{"compound": "wurtzite-structure Al0.75Sc0.25N with 6.25% cation-site occupancy by silicon and 2.08% charge-compensating metal-site vacancies", "system": "(0001) film at 0% biaxial strain, one quasi-random Al32Sc12Si3N48 cell", "method": "DFT-PBEsol", "remark": "the same calculation in r2SCAN+rVV10 missed its lab check", "electromechanical coupling kt² [%]": 18.1}
{"compound": "Fd-3m germanium host with phosphorus impurities at 3.12% occupancy of the Ge site (1.4×10²¹ cm⁻³)", "system": "periodic array of neutral dopants, at the undoped r2SCAN lattice, no spin-orbit coupling, conduction band edge taken at L", "method": "TASK on r2SCAN geometries", "remark": "the same calculation in HSE06 missed its lab check; the Fermi level is uncertain; the sampled k-points may miss some valleys", "Fermi level above the valence band edge [eV]": 1.287, "rise of the absorption edge [eV]": 0.631}
{"compound": "SiH3CH3 adsorbed on Ru/Si-terminated CsCl-type RuSi(110)", "method": "r2SCAN+rVV10//rev-vdW-DF2", "remark": "the same calculation in rev-vdW-DF2 missed its lab check", "adsorption energy (negative if bound) [eV]": -1.86, "formation energy (against CH4(g), SiH4(g) and H2(g)) [eV]": -1.60}
{"compound": "monoclinic (P21/c) Hf0.5Zr0.5O2 with Ti on 25% of the cation sites", "system": "stress-free, one quasi-random Hf12Zr12Ti8O64 cell", "method": "DFT-PBEsol", "remark": "not checked against measurements", "calculated band gap (counting any defect levels) [eV]": 2.76}
{"compound": "amorphous In-Ga-Zn-O (In:Ga:Zn = 1:2:1)", "system": "O atom (bonded to 1 In, 1 Ga and 1 Zn at 1.79 to 2.15 Å), defect-free, quenched sample 4", "method": "LAK on r2SCAN geometries", "remark": "such values missed their lab check; a learned potential made the glass", "quadrupole coupling C_Q of ¹⁷O [MHz]": 5.11}
{"compound": "adsorbed SiBr2I2 on Si-terminated TaSi2(10-12)", "method": "optB88-vdW//rev-vdW-DF2", "remark": "the same calculation in rev-vdW-DF2 missed its lab check on binding energies", "harmonic free energy of adsorption at 10 Pa (200 °C) [eV]": 0.64, "harmonic free energy of adsorption at 10 Pa (300 °C) [eV]": 0.91, "harmonic free energy of adsorption at 10 Pa (400 °C) [eV]": 1.17}
{"compound": "the gas-phase dissociative electron attachment e⁻ + Si(allyl)Cl3 → Si(allyl)Cl2⁻ (rearranged) + Cl", "method": "PBE0-D3(BJ)//ωB97X-D3(BJ)", "remark": "not checked against measurements", "thermochemical threshold energy at 0 K [eV]": 2.42}
{"compound": "dissociation of adsorbed CH3NHC into adsorbed CH2NHC and an adsorbed H atom on Ni-terminated δ-Ni2Si(100) (axes b < a < c)", "method": "r2SCAN+rVV10//rev-vdW-DF2", "remark": "the same calculation in rev-vdW-DF2 missed its lab check", "activation barrier from the adsorbed reactant [eV]": 1.16}
{"compound": "amorphous indium-zinc oxide (5:1 In:Zn)", "system": "O atom (bonded to 4 In at 2.19 to 2.27 Å), defect-free, quenched sample 1", "method": "DFT (r2SCAN)", "remark": "such values missed their lab check; a learned potential made the glass", "quadrupole coupling C_Q of ¹⁷O [MHz]": 1.25, "field-gradient asymmetry η": 0.57}
{"compound": "substitutional defect As_Se in an unsupported 2H-MoSe2 sheet one monolayer thick", "method": "r2SCAN+rVV10", "remark": "not checked against measurements", "formation energy when neutral (from solid As and solid Se) [eV]": 1.76}
{"compound": "the aqueous equilibrium [SiO2(OH)2]²⁻ + C6H6O ⇌ [SiO2(C6H5O)(OH)]²⁻ + H2O", "system": "ligand, in any protonation state: phenolate", "method": "LC-ωPBE-D3(BJ)/SMD//B3LYP-D4 with no outer waters", "remark": "not checked against measurements, and ωB97M-V/SMD's mean absolute error on binding constants is 8.1 log units", "log10 of the equilibrium constant at 25 °C": -1.2}
{"compound": "one Pt dopant at a first-layer Mo lattice site of the Mo(110) slab", "method": "r2SCAN+rVV10 on rescaled rev-vdW-DF2 geometries", "remark": "the same calculation in rev-vdW-DF2 missed its lab check on pure metals", "substitution energy (Pt taken from solid Pt, Mo returned to solid Mo) [eV]": -0.98, "segregation energy (from the like site 4.4 Å deep, negative if this site is favored) [eV]": -1.32}
{"compound": "amorphous indium-gallium oxide (1:5 In:Ga)", "system": "O atom (bonded to 1 In and 2 Ga; 3.69 Å from the defect) at an O vacancy holding one H (charge +1; as H on metal; the missing O was bonded to 3 Ga; nearest metals Ga at 1.8 Å, Ga at 2.2 Å, Ga at 2.3 Å, Ga at 2.8 Å and Ga at 3.4 Å)", "method": "LAK on r2SCAN geometries", "remark": "such values missed their lab check; a learned potential made the glass", "quadrupole coupling C_Q of ¹⁷O [MHz]": 4.28}
{"compound": "aluminum (Al)", "space_group": "Fm-3m", "system": "impurity-diffusion jump of one niobium atom into a neighboring aluminum vacancy, 2.83 Å jump with fractional vector 0, 0.5, 0.5", "method": "DFT (r2SCAN)", "remark": "not checked against measurements", "energy barrier [eV]": 1.69}
{"compound": "2H-tungsten diselenide", "space_group": "P63/mmc", "system": "F interstitial", "method": "DD-RSH-CAM", "remark": "a lower state may be missing; this method missed its lab check", "highest stable charge [e]": 0.00, "lowest stable charge [e]": -1}
{"compound": "gas-phase dissociation RhCp(PF3)⁺ → Rh(PF3) + Cp⁺", "method": "ωB97M-V//ωB97X-D3(BJ)", "remark": "not checked against measurements", "dissociation energy at 0 K [eV]": 4.31}